Calculated properties

Formula; Space group; Theory; Result
MAX-phase GaCr2N; -; r²SCAN; "shear modulus 111 GPa; Young's modulus 268 GPa"
AlNiZr; P-62m, hexagonal; GGA-PBE; volume 16.1 Å³/atom
Hg2SrF6; Immm, orthorhombic; HSE; calculated band gap 3.91 eV
TiLiO2; I4_1/amd, tetragonal; r²SCAN; "largest atomic moment 0.29 μB; magnetisation 0.00 T; lead of parallel spins over the best other order -5 meV per magnetic atom"